Calculated properties

| crystal | space group | method | result |
|---|---|---|---|
| copper germanium telluride | Imm2 | r2SCAN+rVV10 | L* 65; color coordinate a* -3; yellowness (b*) -4; CIELAB chroma C* 5 |
| CsCrF3 | I4/mcm | HSE | maximum absolute site-projected moment within Cr spheres 3.09 μB |